Calculated properties

## *N2H4 + *Br → *NH2NH + *HBr on Mo(321)
RPBE//rev-vdW-DF2 results
remark: not checked against measurements
reaction energy relative to isolated adsorbed species, without coadsorbate interactions: 1.74 eV

## B2 RhAl [Pm-3m], (110) top surface, current along [001], single crystal with fully diffuse surfaces
r2SCAN + a Boltzmann size-effect model results
remark: not checked against measurements; its bulk resistivity comes from a calculation that missed its lab check
film resistivity ρ at t = 5 nm, T = 295 K: 16.2 uOhm cm
film resistivity ρ at t = 10 nm, T = 295 K: 11.5 uOhm cm
film resistivity ρ at t = 20 nm, T = 295 K: 8.60 uOhm cm

## freestanding HfO2 membrane with (101) faces and 5 cation layers, derived from the tetragonal P42/nmc polymorph, +1.5% biaxially strained bare slab, indexed to a 3.6 × 3.6 × 5.2 Å cell
PBEsol on r2SCAN+rVV10 geometries results
remark: not checked against measurements
parent-crystal energy at the film's strain, referenced to the bulk monoclinic P21/c phase at zero strain: 144.7 meV per cation

## Mg2Ir5B2As [P4/mbm], r2SCAN structure
r2SCAN + Boltzmann transport with a constant mean free path results
remark: not checked against measurements
transverse Lorentz-force magnetoresistance Δρ/ρ (mean over three axes, B × MFP = 100 T nm): 4.7 %
transverse Lorentz-force magnetoresistance Δρ/ρ (mean over three axes, B × MFP = 1000 T nm): 76 %
relative resistivity change from orbital motion in a longitudinal magnetic field, averaged over three axes at Bℓ = 100 T nm: 3.6 %
relative resistivity change from orbital motion in a longitudinal magnetic field, averaged over three axes at Bℓ = 1000 T nm: 45 %

## gas-phase dissociative ionization e⁻ + SnF4(PMe3) → SnF4⁺ + PMe3 + 2 e⁻
PBE0-D3(BJ)//ωB97X-D3(BJ) results
remark: not checked against measurements
Eth (thermochemical, 0 K): 15.34 eV

## addition reaction CrO2Cl2 + H2 → Cr(OH)2Cl2 in the gas phase
PW6B95-D3(BJ)//ωB97X-D3(BJ) results
remark: not checked against measurements
activation enthalpy ΔH‡ at 298 K for the singlet pathway from isolated reactants: 123.1 kJ mol⁻¹

## monoclinic WO3 [P21/c, No. 14], B at an interstitial site (B_i)
DFT (r2SCAN) results
remark: the spin is unsure; a lower state may be missing; this charge state isn't settled
local magnetic moment on the B atom in charge state +2, within its PAW sphere: 0.00 μB

## the reaction SiBr2Cl2* → SiBr2Cl* + Cl* on Si-terminated tetragonal WSi2(112)
rev-vdW-DF2 results
remark: not checked against measurements
reaction energy relative to isolated adsorbed species, without coadsorbate interactions: -1.58 eV